DFT results

compound  symmetry  functional  result
Au₂AgLa  Fm3̄m  r²SCAN  imaginary dielectric function ε_2 (interband only) at 0.5 eV 45; imaginary dielectric function ε_2 (interband only) at 0.75 eV 32; imaginary dielectric function ε_2 (interband only) at 1 eV 29; imaginary dielectric function ε_2 (interband only) at 1.25 eV 43; imaginary dielectric function ε_2 (interband only) at 1.5 eV 21; imaginary dielectric function ε_2 (interband only) at 2 eV 12
LiYPd2P2  P-3m1  r²SCAN  mean atomic volume 15.9 Å³/atom
IrCo₂Y₂B₆  Cmmm  r²SCAN  absorption cross section per unit volume of a small sphere in water from 400 to 700 nm 15 μm²/μm³; absorption cross section per unit volume of a small sphere in water from 700 to 1350 nm 5.1 μm²/μm³
RhPd6Pt12  R-3  r²SCAN  4d orbital population per Rh atom (occupied states) 8.1; Rh 4d-band center vs. E_F (occupied states) -2.65 eV; 4d orbital population per Pd atom (occupied states) 9.2; Pd 4d-band center vs. E_F (occupied states) -2.78 eV; 5d orbital population per Pt atom (occupied states) 8.9; Pt 5d-band center vs. E_F (occupied states) -3.35 eV
Al₄ZnPd₃Y₂  P4̄m2  r²SCAN  average Bader volume of Y 16.2 Å^3; average Bader volume of Pd 30.3 Å^3; average Bader volume of Zn 20.2 Å^3; average Bader volume of Al 10.1 Å^3
YTa2Fe3  P4/mmm  r²SCAN  density of states at the Fermi level 0.43 per eV per atom
Ti₃Ac₂Tl₂O₁₀  I4/mmm  r2SCAN + SOC  spin-orbit-induced spin splitting in the valence band 0.00 meV; linear-in-k valence-band spin-splitting parameter 0.00 eV Å; conduction band spin-splitting energy 0.00 meV; conduction band spin splitting parameter α_c 0.00 eV Å
SmLa₃Cs₄Se₈  R3̄m  r2SCAN+rVV10  electron eff. mass (ab plane) 0.59 m0; electron effective mass along c 0.67 m0
Y8PtGe3Te4  R-3m  r2SCAN+rVV10  spectral position of the reflectivity minimum 510 nm; reflectivity at the dip 32 %
Pt₄Ni₅Fe₂  C2/m  r²SCAN  single-crystal elastic constant C46 -16.9 GPa
NbRb₃F₈  P6₃mc  r2SCAN + SOC  spin-orbit-induced spin splitting in the valence band 0.00 meV; conduction band spin-splitting energy 0.00 meV
Al₄PdCoY₂  Amm2  r²SCAN  spectral position of the reflectivity minimum 490 nm; reflectivity at the dip 50 %
C₁₂H₆CdF₂N₂O₄  C2/c  r2SCAN+rVV10 shifted to the HSE06 gap  n_b(589 nm) 1.59; 589 nm refractive index for polarization 30° off the c-axis 1.85; refractive index for 589 nm light polarised at an angle of 55° to the a-axis 1.94
TmHoNa₂Se₄  P2/m  r2SCAN+rVV10  m_h* (∥ a) 0.51 m0; hole mass along the b-axis 0.51 m0; out-of-plane hole effective mass (⊥ ab) 3.1 m0
NbTaSe₃  Ama2  HSE06  calculated band gap 0.00 eV
AcAgSe₂O₈  P1̄  r²SCAN  calculated direct gap E_g,dir with spin-orbit coupling included 2.68 eV